Ru (P63/mmc), free-standing 2.99 nm thick (0001) film, 14 atomic layers, with 7.9 F atoms/nm² adsorbed in an ordered layer on the top face
functional: r2SCAN
remark: this method missed its lab check on elements' work functions
electron work function W, mean of the top and bottom sides: 5.72 eV

non-crystalline InGaZnO4 formed by cooling at 3 kelvin per picosecond, Zn atom (neighbours O at 1.97, 2.03 and 2.05 Å; H at 1.62 Å; nearest metal Zn at 2.77 Å; 1.62 Å from the defect) at an O vacancy with one H 2.2 Å away (charge -1; as H on metal; the missing O was bonded to 2 Ga and 1 Zn; the metals nearest to the vacant site are Ga at 1.6 Å, Ga at 1.6 Å, Zn at 2.1 Å, Ga at 3.2 Å and Zn at 3.4 Å)
functional: LAK on r2SCAN geometries
remark: such values missed their lab check; a learned potential made the glass; metals trap two of the electrons, and in HSE06 such forms are almost never as stable as charge +1
⁶⁷Zn NQCC (C_Q): -22.7 MHz
quadrupole asymmetry parameter η: 0.70

amorphous oxide with a metal composition of In:Ga:Zn = 1:1:4, O atom (bonded to 1 Ga and 2 Zn; to 1 Ga and 3 Zn without the defect; 2.70 Å from the defect) at an O vacancy holding one H (charge +1; as H on metal; the missing O was bonded to 2 Ga and 2 Zn; nearest metals Ga at 1.8 Å, Ga at 1.9 Å, Zn at 2.5 Å, Zn at 2.7 Å and Zn at 3.3 Å)
functional: LAK on r2SCAN geometries
remark: such values missed their lab check; a learned potential made the glass; includes a lasting rearrangement of the glass
nuclear quadrupole coupling constant C_Q of ¹⁷O: 4.30 MHz

Si-C bond rupture in the SiF3-CH2F model cluster by HF2⁻(aq), representing a pristine or plasma-processed low-k film, 1 M etchant, 3 more waters treated explicitly, associative channel
functional: DLPNO-CCSD(T)/CBS//B3LYP-D4 plus ωB97M-V/SMD solvation
remark: this method missed its lab check
free energy of intermediate 1 (adduct) at 25 °C with respect to the separated reactants: -25.4 kJ mol⁻¹
Gibbs free energy ΔG at 25 °C of the second transition state, in which the Si–F bond forms and hydrogen is transferred, referenced to infinitely separated reactants: 3.1 kJ mol⁻¹
second-intermediate free energy referenced to the free reactants (adduct, 25 °C): -6.6 kJ mol⁻¹
Gibbs energy of the third transition state relative to the separated reactants (Si-C breaks and 2 H transfers, 25 °C): 79.8 kJ/mol
Gibbs free energy of the product complex relative to the separated reactants at 25 °C: -162.7 kJ mol⁻¹